Simulation summary

Calculations on VNi (P4/nmm) with MEAM (force field) yield a lowest Γ-point phonon frequency excluding acoustic modes (imaginary reported as negative) of 197.7 cm-1.
With PBEsol, we obtain for GaB4As5 (Imm2) a lowest Γ-point phonon frequency excluding acoustic modes (imaginary reported as negative) of 74.57 cm-1.
With r2SCAN, we obtain for RuBiO4 (P2_1/c) a lowest Γ-point phonon frequency excluding acoustic modes (imaginary reported as negative) of 53.85 cm-1.
With PBEsol, we obtain for Y4CSn2 (I4/mmm) a lowest Γ-point phonon frequency excluding acoustic modes (imaginary reported as negative) of 84.29 cm-1.
Calculations on W4Ni9 (R-3m) with PBEsol yield a lowest Γ-point phonon frequency excluding acoustic modes (imaginary reported as negative) of 79.08 cm-1.
With PBEsol, we obtain for BaRh2GaAs (I4mm) a lowest Γ-point phonon frequency excluding acoustic modes (imaginary reported as negative) of 94.77 cm-1.
With PET-OMAD-S+D3(BJ) (machine-learned potential), we obtain for Mo3S2Se3Te (Cm) a lowest Γ-point phonon frequency excluding acoustic modes (imaginary reported as negative) of 107.6 cm-1.
Calculations on TiNb2Mo3 (Amm2) with PET-MAD-S 1.6 (machine-learned potential) yield a lowest Γ-point phonon frequency excluding acoustic modes (imaginary reported as negative) of 121.0 cm-1.
With PET-OMat-S (machine-learned potential), we obtain for TiFePt2 (I4/mmm) a lowest Γ-point phonon frequency excluding acoustic modes (imaginary reported as negative) of 94.19 cm-1.
With PET-OMAD-S (machine-learned potential), we obtain for Y3ZnGa3Ge2 (P-62m) a lowest Γ-point phonon frequency excluding acoustic modes (imaginary reported as negative) of 71.53 cm-1.
Calculations on CaAu2AgAl2 (P-3m1) with PBEsol yield a lowest Γ-point phonon frequency excluding acoustic modes (imaginary reported as negative) of 68.14 cm-1.
Calculations on Ta5Ni8 (R-3m) with MACE-MPA-0 (machine-learned potential) yield a lowest Γ-point phonon frequency excluding acoustic modes (imaginary reported as negative) of 67.00 cm-1.
With PBEsol, we obtain for AuSn3Sb (P2_1/c) a lowest Γ-point phonon frequency excluding acoustic modes (imaginary reported as negative) of 19.54 cm-1.
Calculations on RhTeS2 (R-3m) with SevenNet-l3i5 (machine-learned potential) yield a lowest Γ-point phonon frequency excluding acoustic modes (imaginary reported as negative) of 38.94 cm-1.
Calculations on SbAsTe3 (Pnma) with rVV10 yield a lowest Γ-point phonon frequency excluding acoustic modes (imaginary reported as negative) of 18.27 cm-1.
With PET-OMat-S+D3(BJ) (machine-learned potential), we obtain for In4P2AsSb (P3m1) a lowest Γ-point phonon frequency excluding acoustic modes (imaginary reported as negative) of 17.11 cm-1.